{"compound": "CH3CH2I(a) → C2H5(a) + I(a) on the Ir(111) surface with a preadsorbed chlorine density of 7.8 atoms/nm²", "system": "surface cell area 1.03 nm²", "method": "rev-vdW-DF2", "remark": "the barrier may be too high, as the path starts above the reactants' lowest state; the layer rearranges into a higher form than its reference, and a lower one may exist; the search may have missed a lower arrangement of the layer; a lower path, on which other bonds change too, may exist", "C-I separation at the saddle point for the dissociating bond [Å]": 3.16, "magnitude of the TS imaginary frequency with the slab atoms held fixed [1/cm]": 83, "net QTAIM charge on the adsorbate in the transition state [e]": 0.46, "zero-point vibrational energy correction to the forward reaction barrier [eV]": -0.09}
{"compound": "Al0.25Ga0.75N/Si3N4 heterostructure formed on the polar surfaces of Al0.25Ga0.75N", "system": "Si atom (bonded to 4 N at 1.71 to 1.81 Å; 1.8 Å from the defect's centre; 4.3 Å into the amorphous Si3N4 from the interface at the N face (000-1) of Al0.25Ga0.75N) at an N dangling bond (backed by two Si) (charge +1; 3.4 Å into the amorphous Si3N4 from the interface at the N face (000-1) of Al0.25Ga0.75N) in a stack", "method": "PBEsol ΔSCF on HSE06 geometries", "remark": "atoms' shifts narrowly missed their lab check; one small model of the interface; the defect has rebonded away from its first site; the frozen core made Si's shifts 12% too large in test molecules", "Si 2p BE shift vs. the same atom without the defect [eV]": 0.39, "Si 2p ΔBE, initial-state part (with defect minus without, same atom) [eV]": 0.49, "Si 2p chemical shift due to final-state effects, relative to the same atom in the defect-free system [eV]": -0.10}